DFT results

Q: What does r2SCAN+rVV10//rev-vdW-DF2 give for the reaction Cu(P(CH3)3)(Cp)* → Cu(cyclo[CCHCHCHCH])(P(CH3)3)* + H* on Al/Cu-terminated θ-CuAl2(101) (remark: the same calculation in rev-vdW-DF2 missed its lab check)?
A: The apparent activation energy relative to the gas-phase reactant is -0.84 eV.

Q: What does r2SCAN+rVV10 give for the removal of one surface atom as GeH3(g) on Si₀.₅Ge₀.₅(100)-(2×1), with one H on each dimer atom, after adsorbing 4.9 HCl per nm² (1.23 nm² cell) (remark: not checked against measurements; a rebuilt layer, which a real surface needn't reach; an upper bound; one random arrangement of the alloy)?
A: The removal energy of the most easily removed site found, with surface species providing any ligands is 2.79 eV.